Er2O4Sr [Pnma] / DFT-r2SCAN / rms displacement along one axis at 0 K (Sr) 0.039 Å / rms displacement along one axis at 0 K (Er) 0.029 Å / rms displacement along one axis at 0 K (O) 0.056 Å
ordered Ba0.25Ca0.75Se [P6_3/mmc] / r²SCAN+rVV10 / rms displacement along one axis at 0 K (Ba) 0.038 Å / rms displacement along one axis at 0 K (Ca) 0.052 Å / rms displacement along one axis at 0 K (Se) 0.044 Å
Ba2O6RuSc [Fm-3m] / DFT-r2SCAN / rms displacement along one axis at 0 K (Ba) 0.034 Å / rms displacement along one axis at 0 K (Sc) 0.040 Å / rms displacement along one axis at 0 K (Ru) 0.028 Å / rms displacement along one axis at 0 K (O) 0.057 Å
KNaTe [Pnma] / r²SCAN+rVV10 / rms displacement along one axis at 0 K (K) 0.068 Å / rms displacement along one axis at 0 K (Na) 0.074 Å / rms displacement along one axis at 0 K (Te) 0.046 Å
GaHPRb [P3m1] / DFT-r2SCAN / rms displacement along one axis at 0 K (Rb) 0.056 Å / rms displacement along one axis at 0 K (Ga) 0.045 Å / rms displacement along one axis at 0 K (P) 0.053 Å / rms displacement along one axis at 0 K (H) 0.141 Å
Cu3Fe2MgO8 [R-3m] / r²SCAN+U / rms displacement along one axis at 0 K (Cu) 0.037 Å / rms displacement along one axis at 0 K (Mg) 0.048 Å / rms displacement along one axis at 0 K (Fe) 0.039 Å / rms displacement along one axis at 0 K (O) 0.056 Å
zinc aluminate spinel / DFT-r2SCAN / rms displacement along one axis at 0 K (Zn) 0.038 Å / rms displacement along one axis at 0 K (Al) 0.042 Å / rms displacement along one axis at 0 K (O) 0.048 Å
BaSbF7 [P-1] / DFT-r2SCAN / rms displacement along one axis at 0 K (Ba) 0.041 Å / rms displacement along one axis at 0 K (Sb) 0.037 Å / rms displacement along one axis at 0 K (F) 0.070 Å
Cl4K3NO3Zn [Pnma] / DFT-r2SCAN / rms displacement along one axis at 0 K (K) 0.070 Å / rms displacement along one axis at 0 K (Zn) 0.054 Å / rms displacement along one axis at 0 K (N) 0.062 Å / rms displacement along one axis at 0 K (Cl) 0.072 Å / rms displacement along one axis at 0 K (O) 0.079 Å
B36CMg3Si9 [R3m] / DFT-r2SCAN / rms displacement along one axis at 0 K (Mg) 0.079 Å / rms displacement along one axis at 0 K (Si) 0.043 Å / rms displacement along one axis at 0 K (B) 0.051 Å / rms displacement along one axis at 0 K (C) 0.046 Å
RhScSi2 [Pnma] / DFT-r2SCAN / rms displacement along one axis at 0 K (Sc) 0.043 Å / rms displacement along one axis at 0 K (Rh) 0.033 Å / rms displacement along one axis at 0 K (Si) 0.047 Å
barium dititanate [Pnma] / DFT-r2SCAN / rms displacement along one axis at 0 K (Ba) 0.038 Å / rms displacement along one axis at 0 K (Ti) 0.039 Å / rms displacement along one axis at 0 K (O) 0.058 Å
V5Sb4 [I4/m] / DFT-r2SCAN / rms displacement along one axis at 0 K (V) 0.043 Å / rms displacement along one axis at 0 K (Sb) 0.036 Å
FeO7SbY2 [Imma] / r²SCAN+U / rms displacement along one axis at 0 K (Y) 0.038 Å / rms displacement along one axis at 0 K (Fe) 0.038 Å / rms displacement along one axis at 0 K (Sb) 0.027 Å / rms displacement along one axis at 0 K (O) 0.054 Å
NiO6TeZr [P-31c] / r²SCAN+U / rms displacement along one axis at 0 K (Ni) 0.044 Å / rms displacement along one axis at 0 K (Zr) 0.039 Å / rms displacement along one axis at 0 K (Te) 0.029 Å / rms displacement along one axis at 0 K (O) 0.054 Å
MnFeSi [P-62m] / DFT-r2SCAN / rms displacement along one axis at 0 K (Mn) 0.043 Å / rms displacement along one axis at 0 K (Fe) 0.039 Å / rms displacement along one axis at 0 K (Si) 0.046 Å
9R-barium manganite / r²SCAN+U / rms displacement along one axis at 0 K (Ba) 0.036 Å / rms displacement along one axis at 0 K (Mn) 0.035 Å / rms displacement along one axis at 0 K (O) 0.056 Å
CaCrF4 [I4/mcm] / r²SCAN+U / rms displacement along one axis at 0 K (Ca) 0.047 Å / rms displacement along one axis at 0 K (Cr) 0.045 Å / rms displacement along one axis at 0 K (F) 0.064 Å
manganese chromate [Cmcm] / r²SCAN+U / rms displacement along one axis at 0 K (Mn) 0.045 Å / rms displacement along one axis at 0 K (Cr) 0.039 Å / rms displacement along one axis at 0 K (O) 0.062 Å
ordered InAs0.875P0.125 [F-43m] / r²SCAN+rVV10 / rms displacement along one axis at 0 K (In) 0.042 Å / rms displacement along one axis at 0 K (As) 0.043 Å / rms displacement along one axis at 0 K (P) 0.050 Å
Na5Tb4Si4O16F [I-4] / DFT-r2SCAN / rms displacement along one axis at 0 K (Na) 0.070 Å / rms displacement along one axis at 0 K (Tb) 0.030 Å / rms displacement along one axis at 0 K (Si) 0.040 Å / rms displacement along one axis at 0 K (O) 0.058 Å / rms displacement along one axis at 0 K (F) 0.063 Å
Ca4F5N [Immm] / DFT-r2SCAN / rms displacement along one axis at 0 K (Ca) 0.047 Å / rms displacement along one axis at 0 K (N) 0.058 Å / rms displacement along one axis at 0 K (F) 0.065 Å
DyCo3B2 [P6/mmm] / DFT-r2SCAN / rms displacement along one axis at 0 K (Dy) 0.031 Å / rms displacement along one axis at 0 K (Co) 0.037 Å / rms displacement along one axis at 0 K (B) 0.058 Å
MgO6Rh2Sn [R3] / DFT-r2SCAN / rms displacement along one axis at 0 K (Mg) 0.049 Å / rms displacement along one axis at 0 K (Rh) 0.029 Å / rms displacement along one axis at 0 K (Sn) 0.030 Å / rms displacement along one axis at 0 K (O) 0.050 Å
AsO3Sc [R3m] / DFT-r2SCAN / rms displacement along one axis at 0 K (Sc) 0.042 Å / rms displacement along one axis at 0 K (As) 0.041 Å / rms displacement along one axis at 0 K (O) 0.060 Å
CsMgSb [P4/nmm] / r²SCAN+rVV10 / rms displacement along one axis at 0 K (Cs) 0.049 Å / rms displacement along one axis at 0 K (Mg) 0.062 Å / rms displacement along one axis at 0 K (Sb) 0.042 Å
Ca3O8Ta2 [I4_1/a] / DFT-r2SCAN / rms displacement along one axis at 0 K (Ca) 0.048 Å / rms displacement along one axis at 0 K (Ta) 0.028 Å / rms displacement along one axis at 0 K (O) 0.057 Å
BiPo2Tl [R-3m] / r²SCAN+rVV10 / rms displacement along one axis at 0 K (Tl) 0.046 Å / rms displacement along one axis at 0 K (Bi) 0.040 Å / rms displacement along one axis at 0 K (Po) 0.037 Å
YAgCr2O8 [I-4] / DFT-r2SCAN / rms displacement along one axis at 0 K (Ag) 0.044 Å / rms displacement along one axis at 0 K (Y) 0.038 Å / rms displacement along one axis at 0 K (Cr) 0.039 Å / rms displacement along one axis at 0 K (O) 0.061 Å
Tb3Si2S8I [C2/c] / DFT-r2SCAN / rms displacement along one axis at 0 K (Tb) 0.038 Å / rms displacement along one axis at 0 K (Si) 0.047 Å / rms displacement along one axis at 0 K (S) 0.053 Å / rms displacement along one axis at 0 K (I) 0.046 Å
N2Se3Tb4 [C2/m] / DFT-r2SCAN / rms displacement along one axis at 0 K (Tb) 0.032 Å / rms displacement along one axis at 0 K (N) 0.055 Å / rms displacement along one axis at 0 K (Se) 0.043 Å
magnesium selenide [P6_3/m] / r²SCAN+rVV10 / rms displacement along one axis at 0 K (Mg) 0.062 Å / rms displacement along one axis at 0 K (Se) 0.050 Å